Calculated properties

bare Cu(111), bis(acetylacetonato)dicarbonylruthenium adsorbed, 1.48 nm² cell / r²SCAN+rVV10 (remark: the adsorbed molecule has a nearly broken bond) / nearest-neighbor distance from the molecule's Ru to surface Cu 2.64 Å / nearest-neighbor distance from the molecule's O to surface Cu 2.06 Å / percentage elongation of the most stretched Ru-O bond of the adsorbate 109 % / Q_Bader(adsorbate) -0.83 e